First-principles data

DFT (r2SCAN) run on BiK2Na [F-43m, no. 216] finished: formation energy from the elements = -0.50 eV/atom
DFT (r2SCAN) run on Ag3NaS4Ti [P-43m, no. 215] finished: formation energy from the elements = -0.85 eV/atom
DFT (PBEsol) run on BaPdGaSi2 [I4mm] finished: formation energy from the elements = -0.58 eV/atom
DFT (PBEsol) run on GaOPSSe2 [P1, no. 1] finished: formation energy from the elements = -0.72 eV/atom
r2SCAN+SOC run on In5PSb4 [R3m] finished: formation energy from the elements = -0.23 eV/atom
DFT (r2SCAN) run on In2Ga2N3As [Cm] finished: formation energy from the elements = -0.11 eV/atom
hybrid DFT (HSE06) run on SnPb2SiO8 [Immm] finished: formation energy from the elements = -1.35 eV/atom
PET-OMat-S (machine-learned potential) run on AsBaPt [P-6m2, no. 187] finished: formation energy from the elements = -0.96 eV/atom
PET-MAD-S 1.6 (machine-learned potential) run on Fr2MgTe2 [Ibam, no. 72] finished: formation energy from the elements = -1.20 eV/atom
AM05 run on Cd2La3Sn2 [Immm, no. 71] finished: formation energy from the elements = -0.56 eV/atom
PET-OMAD-S (machine-learned potential) run on As4BeCdSi2 [I-4, no. 82] finished: formation energy from the elements = -0.12 eV/atom
rVV10 run on GeSb2Se4 [R-3m, no. 166] finished: formation energy from the elements = -0.26 eV/atom
mBEEF run on Pb3Zr2TiO9 [P3m1] (remark: doubtful: it includes the strain energy of another functional's geometry) finished: formation energy from the elements = -2.63 eV/atom
DFT (r2SCAN) run on Br2ClInMg [P4/mmm, no. 123] finished: formation energy from the elements = -1.48 eV/atom
revTPSS run on B2LaN2Sb2Y [P4mm, no. 99] finished: formation energy from the elements = -0.43 eV/atom
DFT (PBEsol) run on CuInMgS4Zn [I-4, no. 82] finished: formation energy from the elements = -0.80 eV/atom
hybrid DFT (HSE06) run on GaNiSn [F-43m, no. 216] (remark: doubtful: it includes the strain energy of another functional's geometry) finished: formation energy from the elements = -0.31 eV/atom
SevenNet-0+D3(BJ) (machine-learned potential) run on I6LuSb [C2, no. 5] finished: formation energy from the elements = -1.22 eV/atom
SevenNet-0 (machine-learned potential) run on NbSbV2 [Ama2, no. 40] finished: formation energy from the elements = -0.09 eV/atom
SevenNet-l3i5 (machine-learned potential) run on Cu2InGaSe2O2 [Fmm2] finished: formation energy from the elements = -0.64 eV/atom
r2SCAN+D3(BJ) run on Mg6STe5 [Pm, no. 6] (remark: doubtful: it includes the strain energy of another functional's geometry) finished: formation energy from the elements = -1.12 eV/atom
PET-MAD-S 1.6 (machine-learned potential) run on BeMg2ZnSeTe3 [Amm2] finished: formation energy from the elements = -0.85 eV/atom
PET-OMat-S+D3(BJ) (machine-learned potential) run on Al3Ga2P5 [R3m, no. 160] finished: formation energy from the elements = -0.51 eV/atom
optPBE-vdW run on Hg3STe2 [Cmc21] finished: formation energy from the elements = -0.08 eV/atom
hybrid DFT (HSE06) run on InNiSn [Ima2, no. 46] finished: formation energy from the elements = -0.17 eV/atom
r2SCAN+rVV10 run on As3HgMgPSi2 [P1, no. 1] (remark: doubtful: it includes the strain energy of another functional's geometry) finished: formation energy from the elements = -0.24 eV/atom
vdW-DF3-opt1 run on AlPtSr [P-62m, no. 189] finished: formation energy from the elements = -0.82 eV/atom
hybrid DFT (HSE06) run on CoGaNi2 [P4/mmm, no. 123] (remark: doubtful) finished: formation energy from the elements = -0.31 eV/atom
MACE-MPA-0 (machine-learned potential) run on Al2GeO4 [Ama2, no. 40] finished: formation energy from the elements = -2.59 eV/atom
DFT (PBEsol) run on AgGaSe4Si [I-4, no. 82] finished: formation energy from the elements = -0.42 eV/atom
DFT-LDA run on BaHf3S8Sr [Cm, no. 8] finished: formation energy from the elements = -2.00 eV/atom
MACE-MPA-0 (machine-learned potential) run on NaBiTi2O6 [C2/m] finished: formation energy from the elements = -2.57 eV/atom